We ran hybrid DFT (HSE06) on BaMg2Ge2 (I4/mmm, tetragonal) and found that its calculated band gap is 0.0 eV.
When HfNiAgAl (F-43m, cubic) is calculated with HSE12 (remark: without LO-TO splitting), the highest zone-center phonon frequency is 300 cm⁻¹.
We ran PBEsol+SOC on zirconium monophosphide (P6_3/mmc, hexagonal) (with the lattice vectors of NpP) and found that its density of states within about 0.2 eV of the Fermi level is 0.563 states/eV per atom.
When mercury(II) telluride (P3_221, trigonal) (-1.2% uniaxial strain parallel to [0001]) is calculated with HSE03, the onset of strong absorption (10 per μm) is 2.111 eV, the reflectance at 589 nm is 45.29 %, the refractive index at 589 nm is 5.077, the extinction coefficient at 589 nm is 0.434, the refractive index at 193 nm is 1.128 and the extinction coefficient at 193 nm is 1.658. As measured, unstrained HgTe (F-43m) has a refractive index of 3.7.
When a two-dimensional crystal of anhydrous magnesium chloride (biaxially strained in plane by +1%) is calculated with HSE12s, the lowest optical phonon at the zone centre (negative if imaginary) is 155.5 cm⁻¹.
When Cs2NiH4 (I4/mmm) is calculated with DFT (PBEsol), the calculated band gap is 1.2 eV.
When iridium(IV) oxide (P4_2/mnm, tetragonal) (+6.75% [110]/[001] shear strain) is calculated with hybrid DFT (HSE06), the density of states within about 0.2 eV of the Fermi level is 0.384 states/eV per atom, the energy relative to the unstrained cell is 18.64 meV/atom and the shear stress is 8.393 GPa.
We ran HSE12 on La4SbAs2Te (P2/m, monoclinic) and found that its calculated band gap is 0.0 eV.